Simulation summary

1. R8 Ge [R-3], (11-20) surface, 17.3 Å film, hydrogen-capped: GGA-PBEsol surface energy relative to the bulk and H2 molecules 0.503 J/m²
2. ordered Si0.5Ge0.5(010) surface [Pmm2, #25], film thickness: 13.9 Å, termination: H: LDA surface energy relative to the bulk and H2 molecules 0.068 J/m²
3. Ge2Si(11-20) surface [P3m1, #156], film thickness: 4.0 Å, termination: H: PET-OMat-S (machine-learned potential) surface energy relative to the bulk and H2 molecules 0.175 J/m²
4. wurtzite SiC(10-10) surface, film thickness: 13.3 Å, termination: H: GGA-PBE (remark: doubtful: it includes the strain energy of another functional's geometry) surface energy relative to the bulk and H2 molecules -0.068 J/m²
5. ordered Sn0.5Ge0.5(11-20) surface [P3m1, #156], film thickness: 6.5 Å, termination: H: LDA (remark: doubtful: it includes the strain energy of another functional's geometry) surface energy relative to the bulk and H2 molecules 0.299 J/m²
6. Si3Ge2Sn(100) surface [Imm2, #44], film thickness: 8.1 Å, termination: H: PET-OMAD-S (machine-learned potential) surface energy relative to the bulk and H2 molecules 0.220 J/m²
7. ordered Sn0.5Ge0.25Si0.25(11-20) surface [P3m1, #156], film thickness: 4.3 Å, termination: H: GGA-PBE surface energy relative to the bulk and H2 molecules 0.194 J/m²
8. Sn [P63/mmc], (0001) surface, 15.3 Å film, hydrogen-capped: MACE-MPA-0 (machine-learned potential) surface energy relative to the bulk and H2 molecules 0.303 J/m²
9. SnSi2Ge3(11-20) surface [P3m1, #156], film thickness: 6.1 Å, termination: H: MACE-MPA-0 (machine-learned potential) surface energy relative to the bulk and H2 molecules 0.210 J/m²
10. ordered Sn0.25Ge0.75(11-20) surface [P3m1, #156], film thickness: 8.4 Å, termination: H: PET-OMAD-S (machine-learned potential) surface energy relative to the bulk and H2 molecules 0.323 J/m²
11. Ge3Si [P3m1], (11-20) surface, 4.0 Å film, hydrogen-capped: GGA-PBE surface energy relative to the bulk and H2 molecules 0.273 J/m²
12. Sn3Ge [P3m1], (11-20) surface, 9.1 Å film, hydrogen-capped: LDA (remark: doubtful: it includes the strain energy of another functional's geometry) surface energy relative to the bulk and H2 molecules 0.366 J/m²
13. bct C(101) surface [I4/mmm, #139], film thickness: 6.5 Å, termination: H: r2SCAN+D4 (remark: doubtful: it includes the strain energy of another functional's geometry) surface energy relative to the bulk and H2 molecules -0.475 J/m²
14. Si-III(001) surface, film thickness: 13.3 Å, termination: H: PBE+rVV10L (remark: doubtful: it includes the strain energy of another functional's geometry) surface energy relative to the bulk and H2 molecules 0.244 J/m²
15. ordered Ge0.25Si0.75(010) surface [Pmn2_1, #31], film thickness: 7.8 Å, termination: H: PET-OMAD-S (machine-learned potential) surface energy relative to the bulk and H2 molecules 0.222 J/m²
16. Si2GeSn [P3m1], (11-20) surface, 4.1 Å film, hydrogen-capped: LDA (remark: doubtful: it includes the strain energy of another functional's geometry) surface energy relative to the bulk and H2 molecules 0.171 J/m²